V3B2 in P4/mbm, Br substituting for B, 1 in 12 by r2SCAN → density of states within about 0.4 eV of the Fermi level 0.368 states/eV per atom
TaPdNiTe3 in P21/m, sheet, 1 layer by rVV10 → density of states within about 0.2 eV of the Fermi level 0.381 states/eV per atom
Al2N4ScY in R3m by PBEsol → bulk modulus 212 GPa
GeS2 in P4_2/nmc, Bi_Ge center, 1 out of 8 by r2SCAN+rVV10 → net spin moment of the cell 0.977 μB, largest spin moment on one atom 0.177 μB
AgAuK2O4 in Amm2 by HSEsol → mean electron effective mass 1.02 m_e
Ti5Zn4Al in P4/mmm by r2SCAN → density of states within about 0.2 eV of the Fermi level 0.477 states/eV per atom, spin polarisation near the Fermi level 15.22 %, largest spin moment on one atom 0.817 μB
Mo3Ru5 in P-6m2 by PBEsol → density of states within about 0.4 eV of the Fermi level 0.940 states/eV per atom
Ga2S2Se2Zn in P-42m by MS1 → volume 22.7 Å³/atom
Ti5Rh3 in P63/mcm, Zr substituting for Ti (8-fold site), 1 in 20 by r2SCAN → lattice constant a 7.586 Å, lattice constant c 5.091 Å, mean distance from the doped site to its 8 nearest neighbours 2.688 Å, change in volume per atom 1.286 %
CoIrSi4 in P4/mmm, Co_i⁰ center, 24-atom supercell by PBEsol → density of states within about 0.4 eV of the Fermi level 0.316 states/eV per atom
BaGe3Pt in Fmm2 by r2SCAN → density of states within about 0.4 eV of the Fermi level 0.322 states/eV per atom
AuIn3Rh2Y3 in P-62m, Cd_In center, doped with 5.56% cadmium by r2SCAN (remark: doubtful: the k-mesh, or the interpolation on it, may be too coarse) → lattice constant a 7.598 Å, lattice constant c 3.912 Å
Al2CuGaHf3Rh2 in Cm, V_Hf⁰ center (site 2 of 2), 27-atom supercell, referenced to the pure elements by r2SCAN → formation energy 3.54 eV
AgSc3Zn8 in P3m1 by r2SCAN+SOC → density of states within about 0.4 eV of the Fermi level 0.529 states/eV per atom
AgCuAl2Se4 in I-42m by PBEsol → hole mass (harmonic mean over directions) 0.249 m_e, shear modulus (Hill average) 22.34 GPa, Young's modulus (Hill average) 60.43 GPa, elastic constant C11 87.02 GPa, elastic constant C12 60.71 GPa
As3Ga7P4 in Cm, Mg_Ga center (site 7 of 7), 1 out of 14 by r2SCAN → substitution energy 0.62 eV